Simulation summary

crystal, system, theory, remark, result
V_N–2H complex near the interface of Si₃N₄ on the polar Al₀.₂₅Ga₀.₇₅N faces, d = 1.2 Å into a-Si₃N₄ from the metal-polar (0001) Al₀.₂₅Ga₀.₇₅N interface (#1), r2SCAN, one site in one model; a metastable level in HSE06; the same calculation in HSE06 missed its lab check, (0/-1) charge transition level above the VBM of Al₀.₂₅Ga₀.₇₅N 2.43 eV
reaction N2H4* → 2 NH2* on Ru(10-15) precovered with 1.2 dmpd per nm², "1.69 nm² cell, dmpd: 2,4-dimethylpentadienyl", r2SCAN+rVV10//rev-vdW-DF2, the same calculation in rev-vdW-DF2 missed its lab check on clean surfaces' barriers; any barrier to entering the layer is left out, transition-state energy relative to the gas-phase reactant -1.28 eV
cubic AlAs, "aluminum vacancy, spin state with total moment 2 μB for defect charge -1 and 1 μB for defect charge -2", DD-r2SCAN, the spin is unsure, configuration coordinate displacement ΔQ for the -1/-2 transition 3.43 amu^½ Å; largest shift in atomic position between the relaxed -1 and -2 charge states 0.31 Å
the gas-phase ligand exchange BHCl2 + SiH4 → BH2Cl + SiH3Cl, -, ωB97X-D3(BJ), -, entropy of reaction at 298 K and 1 bar 12.4 J/(mol K); ΔZPE of reaction 3.3 kJ/mol